r2SCAN run on cubic MnFe7 [Im-3m] finished: real part of the relative permittivity at 633 nm = -0.09, Im(ε) at 633 nm = 15
r2SCAN run on tetragonal Y2PSe [I41/amd] finished: Y–P nearest-neighbor distance = 2.75 Å, Y–Se nearest-neighbor distance = 2.86 Å
r2SCAN run on triclinic Y5Cu3 [P-1] finished: enthalpy of formation = -0.13 eV/atom
r2SCAN+U run on CrNbO4 [I-4m2] finished: conduction-band density-of-states effective mass = 1.0 mₑ, CB effective density of states at 300 K = 2.6e+19 cm^-3, energy of the next same-spin conduction band above the lowest conduction band = 1.35 eV, separation between the spin-up and spin-down conduction band minima = 0.02 eV, hole effective mass mh* = 2.4 mₑ, density-of-states mass md* for holes = 2.2 mₑ
r2SCAN+rVV10 run on tetragonal K4Os2OCl10 [I4/mmm] finished: conduction-band density-of-states effective mass = 16 mₑ, CB effective density of states at 300 K = 1.7e+21 cm^-3, energy offset of the second conduction band from the first = 0.00 eV, hole effective mass mh* = 2.4 mₑ, density-of-states mass md* for holes = 5.6 mₑ, hole effective density of states (Nv) at 300 K = 3.3e+20 cm^-3
r2SCAN+rVV10 shifted to the HSE06 gap run on C9H11NO5 [P21] finished: E_onset (direct absorption, α = 1/μm) = 6.14 eV, calculated energy difference ΔE (absorption onset minus band gap) = 0.23 eV, E_onset (direct absorption, α = 10/μm) = 6.97 eV, α_direct at λ = 589 nm = 0.00 per μm, photovoltaic efficiency limit of a 0.5 μm film from direct optical transitions = 0.0 %
r2SCAN run on tetragonal SmBi2O4Br [P4/mmm] finished: per-atom electron population of the occupied Sm(5d) states = 1.1, samarium 5d band centre (filled states only, valence band top at zero) = -2.88 eV, per-atom electron population of the occupied Bi(6s) states = 1.7, bismuth 6s band centre (filled states only, valence band top at zero) = -8.35 eV, per-atom electron population of the occupied Bi(6p) states = 1.4, bismuth 6p band centre (filled states only, valence band top at zero) = -3.39 eV
r2SCAN run on trigonal Sc2C [P-31m] finished: unscreened Drude plasma energy = 1.92 eV, lowest bare plasma energy over all polarisations = 1.76 eV, energy of the lowest-lying plasmon = 15.21 eV, percentage of solar radiation absorbed by an opaque slab = 57 %, fraction of daylight transmitted by a 10-nm-thick film = 40 %, width of the photon-energy range with hyperbolic dispersion = 0.00 eV
r2SCAN+rVV10 run on C20H14N4O4 [P-1] finished: electron effective mass along a direction 13° from [1−1−1] = 1.3 mₑ, electron effective mass along a direction 9° from [11−1] = 4.7 mₑ, electron effective mass along a direction 19° from [101] = 24 mₑ
r2SCAN run on tetragonal Nb6MnFe [I4/mmm] finished: Drude plasma energy ħΩ_p = 4.64 eV, root-mean-square Fermi velocity = 3.95 ×10⁵ m/s, product of electrical resistivity ρ and carrier mean free path λ = 9.67 ×10⁻¹⁶ Ω m², minimum unscreened plasma frequency = 3.40 eV, largest principal plasma frequency = 5.15 eV, ρ0λ along the best axis = 7.92 ×10⁻¹⁶ Ω m²
r2SCAN+rVV10 run on orthorhombic Y5Al2Sb2 [Cmce] finished: bulk modulus B = 66 GPa
r2SCAN+rVV10 run on trigonal Hf2SeS3 [P-3m1] finished: mn* parallel to the (001) plane = 0.46 mₑ, me* along c = 1.5 mₑ
r2SCAN shifted to the HSE06 gap run on tetragonal KPaO2S [P4mm] finished: index of refraction at 589 nm for light polarized perpendicular to the c-axis = 2.07, real part of the refractive index for E ∥ c at 589 nm = 2.40
r2SCAN run on tetragonal La4CuAl3 [P4/mmm] finished: shear elastic modulus = 26.7 GPa, Young's modulus E = 68.2 GPa, Poisson's ratio = 0.28, crystal density = 5.42 g/cm³, bulk modulus under hydrostatic loading = 50.8 GPa, elastic anisotropy index Aᵁ = 1.6
r2SCAN run on orthorhombic CdGaON [Pca21] finished: c-axis hole mass mh,c = 1.1 mₑ, hole eff. mass (a direction) = 1.2 mₑ, hole mass along the b-axis = 3.8 mₑ
r2SCAN+U+rVV10 run on monoclinic RbLiWBr6 [C2/c] finished: atomic volume = 33.3 Å3/atom
r2SCAN run on cubic LaPd4Si12 [Im-3] finished: ε″ (interband, 0.5 eV) = 100, ε″ (interband, 0.75 eV) = 67, ε″ (interband, 1 eV) = 42, ε″ (interband, 1.25 eV) = 29, ε″ (interband, 1.5 eV) = 20, ε″ (interband, 2 eV) = 21
r2SCAN run on tetragonal Sc5PdCu4 [P4/mmm] finished: absorption cross section per unit volume of a small sphere in water from 400 to 700 nm = 28 μm²/μm³, absorption cross section per unit volume of a small sphere in water from 700 to 1350 nm = 8.0 μm²/μm³
r2SCAN run on orthorhombic Ti5FeRh6 [Immm] finished: magnetization M = 0.14 μ_B/atom
r2SCAN run on tetragonal CaAg2P4O12 [P4/nbm] finished: Vzz at the Ag nucleus = 9.36 ×10²¹ V/m², Ag-site field-gradient asymmetry parameter = 0.49, Vzz at the Ca nucleus = 0.074 ×10²¹ V/m², Ca-site field-gradient asymmetry parameter = 0.00, Ca quadrupolar coupling constant CQ (absolute value) = 0.073 MHz, highest-frequency Ca NQR line = 0.016 MHz
r2SCAN run on orthorhombic Ti12AlSn3 [Pmmm] finished: Drude plasma energy ħΩ_p = 2.28 eV, root-mean-square Fermi velocity = 2.15 ×10⁵ m/s, product of electrical resistivity ρ and carrier mean free path λ = 22.1 ×10⁻¹⁶ Ω m², minimum unscreened plasma frequency = 2.21 eV, largest principal plasma frequency = 2.34 eV, ρ0λ along the best axis = 21.1 ×10⁻¹⁶ Ω m²
r2SCAN run on monoclinic Rb2SnF8 [C2/m] finished: E_hull = 24 meV per atom, cohesive energy Ec = 3.51 eV/atom, crystal density = 3.62 g/cm³, DFT+SOC formation energy = -2.437 eV/atom
r2SCAN+rVV10 run on CsCuSe4 [P212121] finished: mean Bader atomic volume of cesium = 36.5 Å^3, mean Bader atomic volume of copper = 14.9 Å^3, mean Bader atomic volume of selenium = 30.1 Å^3
HSE06 run on C16H14N2S3 [P-1] finished: calculated E_gap = 4.29 eV
r2SCAN run on monoclinic BaNiSn [P21/c] finished: real part of the relative permittivity at 633 nm = 0.75, Im(ε) at 633 nm = 13
r2SCAN+rVV10 run on K2CaYbBi2 [P-4m2] finished: E_hull = 7 meV per atom, cohesive energy Ec = 2.72 eV/atom, crystal density = 4.95 g/cm³, DFT+SOC formation energy = -0.797 eV/atom
r2SCAN run on Ba8SrAg2 [C2/m] finished: maximum ρλ over the transport axes = 66.8 ×10⁻¹⁶ Ω m², transport spin polarization = 20 %
r2SCAN run on Sr4Sn5Ge2 [P2/m] finished: λ_dip (reflectance) = 560 nm, dip reflectance = 46 %
r2SCAN+rVV10 shifted to the HSE06 gap run on tetragonal CH10BN3 [I41/amd] finished: long-wavelength limit of the optical refractive index n∞ = 1.56, ε_inf = 2.44, n at 589 nm = 1.58, birefringence in the long-wavelength limit = 0.074, birefringence Δn at 589 nm = 0.079, Abbe number = 48
r2SCAN run on hexagonal V4SiC2P [P-6m2] finished: V–C nearest-neighbor distance = 2.04 Å, V–P nearest-neighbor distance = 2.40 Å, V–Si nearest-neighbor distance = 2.53 Å
r2SCAN run on Sr4Ti5Si4O22 [C2/m] finished: stiffness matrix element C44 = 54.6 GPa, stiffness matrix element C55 = 57.5 GPa, stiffness matrix element C66 = 79.4 GPa, stiffness matrix element C15 = -3.8 GPa, stiffness matrix element C25 = -4.1 GPa, stiffness matrix element C35 = -0.5 GPa
r2SCAN run on orthorhombic Ba2MgIn3 [Fmmm] finished: ε″ (interband, 3 eV) = 9.1, ε″ (interband, 5 eV) = 4.6